{"formula": "RbFeMo2O8", "sg": "P-3m1", "xc": "DFT-r2SCAN", "remark": "the highest of several in any direction; with HSE06's ε∞", "longitudinal optical phonon frequency at the Γ point [cm⁻¹]": 970}
{"formula": "ilmenite NiTiO3", "sg": "R-3", "xc": "DFT-HSE06", "remark": "the highest of several in any direction", "longitudinal optical phonon frequency at the Γ point [cm⁻¹]": 794}